{"compound": "ordered Hf0.5Zr0.5O2", "space_group": "Pc", "system": "yttrium-hydrogen pair (Y_{Zr}–H_{i}), net spin 1 μB at charge -1 and 0 μB at charge -2, in a metastable form at charge -1", "method": "HISS", "remark": "one charge is never the lowest (negative U); the host also self-traps holes; such values missed their lab check", "vertical emission energy if radiative (hole capture at charge -2) [eV]": 0.98, "vertical photoionization energy (hole release from charge -1) [eV]": 5.66}
{"compound": "α-Al2O3", "system": "lead-on-aluminum substitution (Pb_{Al}), net spin 1 μB at charge 0 and 0 μB at charge -1", "method": "r²SCAN", "remark": "such energies were too low in their lab check", "vertical emission energy if radiative (electron capture at charge 0) [eV]": 2.32, "vertical photoionization energy (electron release from charge -1) [eV]": 4.78, "vertical emission energy if radiative (hole capture at charge -1) [eV]": 2.37, "vertical photoionization energy (hole release from charge 0) [eV]": 4.83}
{"compound": "rutile SnO2", "space_group": "P42/mnm", "system": "iridium-on-tin substitution (Ir_{Sn}), net spin 1 μB at charge +2 and 2 μB at charge +1", "method": "HSE", "remark": "such energies were too low in their lab check", "vertical emission energy if radiative (electron capture at charge +2) [eV]": 1.83, "vertical photoionization energy (hole release from charge +2) [eV]": 1.03}
{"compound": "m-ZrO2", "system": "silver-on-zirconium substitution (Ag_{Zr}), net spin 1 μB at charge 0 and 0 μB at charge -1", "method": "HISS", "remark": "one charge is never the lowest (negative U); the same atoms are lower as another defect; the host also self-traps holes; such values missed their lab check", "vertical emission energy if radiative (hole capture at charge -1) [eV]": 0.16, "vertical photoionization energy (hole release from charge 0) [eV]": 3.21}
{"compound": "B1 MgO", "system": "carbon-on-oxygen substitution (C_{O}), net spin 0 μB at charge +4 and 1 μB at charge +3", "method": "HSE", "remark": "it has rearranged away from the named sites; one charge is never the lowest (negative U); an unsure charge correction; such energies were too low in their lab check", "vertical emission energy if radiative (electron capture at charge +4) [eV]": 1.60, "vertical photoionization energy (hole release from charge +4) [eV]": 4.94}
{"compound": "zinc-blende InP", "space_group": "F-43m", "system": "bismuth-on-indium substitution (Bi_{In}), net spin 0 μB at charge +2 and 1 μB at charge +1", "method": "DD-r²SCAN", "remark": "such values missed their lab check", "vertical emission energy if radiative (electron capture at charge +2) [eV]": 1.02, "vertical photoionization energy (electron release from charge +1) [eV]": 1.41, "vertical emission energy if radiative (hole capture at charge +1) [eV]": 0.07, "vertical photoionization energy (hole release from charge +2) [eV]": 0.46}
{"compound": "monoclinic HfO2", "system": "magnesium-vacancy pair (Mg_{Hf}–V_{O}), on the O site with 3 Hf neighbours at a mean 2.08 Å, net spin 1 μB at charge -1 and 0 μB at charge -2, in a metastable form at charge -2", "method": "DD-r²SCAN", "remark": "the host also self-traps holes; such values missed their lab check", "vertical emission energy if radiative (hole capture at charge -2) [eV]": 4.56, "vertical photoionization energy (hole release from charge -1) [eV]": 6.57}
{"compound": "zinc-blende GaP", "space_group": "F-43m", "system": "palladium-on-gallium substitution (Pd_{Ga}), net spin 2 μB at charge -1 and 1 μB at charge -2", "method": "DD-r²SCAN", "remark": "the spin is unsure; such values missed their lab check", "vertical emission energy if radiative (electron capture at charge -1) [eV]": 0.71, "vertical photoionization energy (electron release from charge -2) [eV]": 1.06, "vertical emission energy if radiative (hole capture at charge -2) [eV]": 1.30, "vertical photoionization energy (hole release from charge -1) [eV]": 1.64}
{"compound": "alpha-quartz SiO2", "system": "boron at an interstitial site (B_{i}), net spin 1 μB at charge +2 and 0 μB at charge +1, in a metastable form at charge +2", "method": "HISS", "remark": "one charge is never the lowest (negative U); such values missed their lab check", "vertical emission energy if radiative (electron capture at charge +2) [eV]": 4.59, "vertical photoionization energy (hole release from charge +2) [eV]": 4.39}
{"compound": "cubic CdTe", "system": "niobium-on-cadmium substitution (Nb_{Cd}), net spin 1 μB at charge +2 and 2 μB at charge +1", "method": "DD-r²SCAN", "remark": "such values missed their lab check", "vertical emission energy if radiative (electron capture at charge +2) [eV]": 1.37, "vertical photoionization energy (hole release from charge +2) [eV]": 0.43}
{"compound": "hexagonal GaN", "system": "aluminum-lithium pair (Al_{Ga}–Li_{Ga}), net spin 1 μB at charge -1 and 0 μB at charge -2", "method": "HSE", "remark": "such energies were too low in their lab check", "vertical emission energy if radiative (electron capture at charge -1) [eV]": 1.25, "vertical photoionization energy (electron release from charge -2) [eV]": 2.64, "vertical emission energy if radiative (hole capture at charge -2) [eV]": 0.57, "vertical photoionization energy (hole release from charge -1) [eV]": 1.96}
{"compound": "diamond cubic Si", "space_group": "Fd-3m", "system": "In on Si's site next to interstitial Ni, net spin 1 μB at charge 0 and 0 μB at charge -1, in a metastable form at charge -1", "method": "r²SCAN", "remark": "such energies were too low in their lab check", "vertical emission energy if radiative (electron capture at charge 0) [eV]": 0.20, "vertical photoionization energy (electron release from charge -1) [eV]": 0.35, "vertical emission energy if radiative (hole capture at charge -1) [eV]": 0.42, "vertical photoionization energy (hole release from charge 0) [eV]": 0.57}